Computed values

SrCu9Si2 [I41/amd]; DFT-r2SCAN; magnetic moment per atom 0.00 Bohr magnetons per atom
Ba2BiF2 [I4/mmm]; DFT-r2SCAN; magnetic moment per atom 0.00 Bohr magnetons per atom
WB26N27 [Cm]; r2SCAN+rVV10 (remark: the magnetic order is undecided); magnetic moment per atom 0.02 Bohr magnetons per atom
CrSn(PO4)2 [P21/m]; r2SCAN+U; magnetic moment per atom 0.00 Bohr magnetons per atom
Pt3ZnB [P-62m]; DFT-r2SCAN; magnetic moment per atom 0.00 Bohr magnetons per atom
Bi2Sn3Se6 [R-3m]; DFT-HSE06; magnetic moment per atom 0.00 Bohr magnetons per atom
Ti4Rh4InSb3 [P-43m]; DFT-r2SCAN; magnetic moment per atom 0.16 Bohr magnetons per atom
Ca2Ga3 [Fdd2]; DFT-r2SCAN; magnetic moment per atom 0.00 Bohr magnetons per atom
Cr(BF4)F [C2/c]; DFT-r2SCAN (remark: the magnetic order is undecided); magnetic moment per atom 0.57 Bohr magnetons per atom
Ca4Bi2O9 [P-3c1]; DFT-r2SCAN; magnetic moment per atom 0.00 Bohr magnetons per atom
rhombohedral bismuth [R-3m]; DFT-r2SCAN; magnetic moment per atom 0.00 Bohr magnetons per atom
Bi3IrO7 [Cmcm]; DFT-r2SCAN (remark: the magnetic order is undecided); magnetic moment per atom 0.07 Bohr magnetons per atom
CdAl4As4Se [R3m]; HSE06+D3; magnetic moment per atom 0.00 Bohr magnetons per atom
TlAl7Si16O40(O2)4 [P1]; r2SCAN+rVV10; magnetic moment per atom 0.00 Bohr magnetons per atom
Lu15InZr16O56 [C2]; DFT-r2SCAN; magnetic moment per atom 0.00 Bohr magnetons per atom
ZnGeTeO6 [P42nm]; DFT-r2SCAN; magnetic moment per atom 0.00 Bohr magnetons per atom